First-principles data

the reaction HCOOH* → COOH* + H* on Ru(10-11) by r2SCAN+rVV10//rev-vdW-DF2 (remark: not checked against measurements) → reaction energy with each species adsorbed separately -0.85 eV